We ran LAK on r²SCAN geometries on an O atom (bonded to 2 In and 1 Ga; 2.79 Å from the defect) at interstitial H (charge -1; as H on metal; nearest metals Ga at 1.6 Å, In at 2.3 Å, Zn at 2.7 Å, Ga at 3.0 Å and Ga at 3.0 Å) in InGaZnO4 (amorphous, low density, 4.75 g/cm³) (remark: such values missed their lab check; a learned potential made the glass; usually not the lowest form at this charge; includes a lasting rearrangement of the glass) and found that its C_Q (e²qQ/h) of ¹⁷O is 4.64 MHz.